Calculations on the bond-breaking step that turns adsorbed N(CH3)2 into adsorbed CH3NCH2 plus hydrogen adatom on Si/Ti-terminated Ti5Si3(0001) with harmonic transition-state theory on rev-vdW-DF2 (remark: this method missed its lab check on barriers; the program warned about an electronic state; the saddle has no imaginary mode on a rigid slab; the saddle is mainly another motion than the bond's breaking) yield a log10 of the forward rate constant in s⁻¹ at 200 °C of 5.8, a log10 of the forward rate constant in s⁻¹ at 300 °C of 7.1, a log10 of the forward rate constant in s⁻¹ at 400 °C of 7.9 and a log10(k_rev/s⁻¹) at 300 °C, per site at unit coverages of -5.2.
Calculations on an O atom (bonded to 2 Ga and 1 Zn; 3.42 Å from the defect) at an O vacancy (charge +2; the missing O was bonded to 2 Ga and 1 Zn; nearest metals Ga at 2.7 Å, Ga at 3.2 Å, Ga at 3.3 Å, Zn at 3.4 Å and Ga at 3.5 Å) in amorphous Ga-Zn-O with Ga:Zn = 1:1 with r2SCAN meta-GGA (remark: not checked against measurements; a learned potential made the glass; includes a lasting rearrangement of the glass; without the cell's charged background, about 0.2 eV higher per unit of positive charge; with the core hole its sign may differ) yield an O 1s binding energy shift in the initial-state approximation, relative to the O mean in the pristine film of 0.14 eV and an O 1s BE shift (initial state only, same atom, defective minus pristine) of -0.22 eV.
Calculations on diffusion of the interstitial C along the coincidence interface of tetragonal MoSi2(110) with Si-terminated 3C-SiC(111) (matched at 4:9 surface cells, rotated by 0.1°, SiC strained by -2% and -2.3%) with r2SCAN meta-GGA (remark: this method missed its lab check; an idealized interface) yield a migration energy along [-111] of 2.62 eV, a migration activation energy in-plane, at right angles to [-111] of 2.99 eV, a migration barrier along the easiest direction, referenced to bulk of 2.10 eV and a migration barrier in the easiest direction minus the bulk's, plus the segregation energy of -2.58 eV.
With r2SCAN+rVV10, we obtain for the band of the bend of NH bonded to two Si (2 modes per cell) at the reacting site before the step Ru(chd)(CO)3 → Ru(chd)(CO)2* + CO (chd = 1,3-cyclohexadiene) on β-Si3N4(0001) surface terminated with 6.0 NH2 and 6.0 NH per nm² (lateral cell size 1.5 nm²) (remark: such values missed their lab check in r2SCAN+rVV10) an intensity-weighted harmonic frequency ΣI_iω_i/ΣI_i of 1215 1/cm and a harmonic frequency with H replaced by D of 1030 1/cm.
With PBEsol on HSE06 geometries, we obtain for aluminum-site hafnium adjacent to nitrogen-site oxygen in AlN (charge +1, spin 1/2, about C1 symmetry, nucleus: Al with 3 N at 1.89 to 1.90 Å and 1 O at 2.02 Å, 2.97 Å from the atom with the most spin) (remark: the isotropic part lacks core polarization) an isotropic ²⁷Al HFCC of 98.6 MHz and a ²⁷Al dipolar hyperfine coupling b (A_∥ = a_iso + 2b) of 12.8 MHz.
Calculations on the reaction Ti-O + H2 → Ti-H + H-O of one molecule with one Ti-O bond in glassy SrTiO3 (via the lowest-energy TS located among the bonds studied) with r2SCAN+rVV10 (remark: barely checked against measurements; a learned potential made the glass; probably about 0.2 eV too low, to judge by coupled cluster on molecules; the search is unsure in glasses with a metal; reducing the cations instead may be far more favourable; the attacked bond doesn't fully break; includes the molecule's move from another atom, where it may react more easily) yield an E_act with respect to the molecule's most favorable state next to the bond of 0.43 eV.
Calculations on a free-standing [100] nanowire (d = 1.17 nm) of PtSi in Pnma, no. 62 (40 atoms/cell, cell formula Pt20Si20) with r2SCAN meta-GGA yield a fraction of bulk bonds broken in the ideal cut (bond cutoff 2.9 Å) of 18 % and a share of atoms with fewer nearest neighbours than in the bulk (ideal cut) of 55 %.
With HSE06 on r2SCAN geometries, we obtain for an O atom (bonded to 3 Ga and 1 Zn; 3.02 Å from the defect) at interstitial H (charge -1; as H on metal; nearest metals Ga at 1.6 Å, Ga at 2.7 Å, Ga at 3.2 Å, Ga at 3.2 Å and Zn at 3.4 Å) in amorphous Ga-Zn-O with Ga:Zn = 5:1 (remark: such values missed their lab check; a learned potential made the glass; usually not the lowest form at this charge; includes a lasting rearrangement of the glass) an electric quadrupole coupling constant C_Q of the O-17 nucleus of 3.54 MHz.